Simulation summary

briartite (Cu₂FeGeS₄)
functional: PBE
heat of formation: -0.34 eV per atom

Y₂Cr₂O₇ in I4₁/a
functional: HSE06
heat of formation: -2.76 eV per atom

Ti₂Ni₂In in P4₂/mnm
functional: r²SCAN
heat of formation: -0.44 eV per atom

MgBe₄SiP₂ in R-3m
functional: r²SCAN
heat of formation: -0.26 eV per atom

Na₂BeSi₅ in I-42d
functional: PBE
heat of formation: 0.05 eV per atom

LaMgNi4B4 in C2
functional: r²SCAN
heat of formation: -0.36 eV per atom

ScAu₂GaSi in I4mm
functional: r²SCAN
heat of formation: -0.43 eV per atom

ZrFe₃CoP₂ in Amm2
functional: r²SCAN
heat of formation: -0.66 eV per atom

ThNi₂Si in P6₃/mmc
functional: r²SCAN
heat of formation: -0.68 eV per atom

MnTiO₄ in Cmmm
functional: r²SCAN+U
heat of formation: -2.56 eV per atom

Si₄BiAs₅ in P-3m1
functional: r²SCAN+rVV10
heat of formation: -0.04 eV per atom

Ba₄AgCu₂InO₈ in I4/mmm
functional: r²SCAN
heat of formation: -1.92 eV per atom

Ce₂Ni₃Zn₁₄ in R-3m
functional: r²SCAN
heat of formation: -0.32 eV per atom

Y₂ZrO₄S in R-3m
functional: r²SCAN
heat of formation: -3.55 eV per atom

Na2GaH5 in C2/m
functional: PBE
heat of formation: -0.09 eV per atom

Cs2CuF5 in I4/mmm
functional: PBE
heat of formation: -2.17 eV per atom

La3Ni2B2N3 in I4/mmm
functional: r²SCAN
heat of formation: -1.15 eV per atom

Li₃Fe₆Ge₄ in P6/mmm
functional: r²SCAN
heat of formation: 0.03 eV per atom

TlTaSe₃ in P6₃mc
functional: HSEsol
heat of formation: -0.68 eV per atom

CeAgGe in P6₃mc
functional: r²SCAN
heat of formation: -0.65 eV per atom

LiCoMnO₄ in P4₁22
functional: r²SCAN+U
heat of formation: -1.82 eV per atom

CuGaSi2P4 in I-42m
functional: r²SCAN
heat of formation: -0.33 eV per atom

Ca₃In in Fm-3m
functional: PBE
heat of formation: -0.23 eV per atom

Ba3Sb2B2Se8 in C2/m
functional: r²SCAN+rVV10
heat of formation: -1.07 eV per atom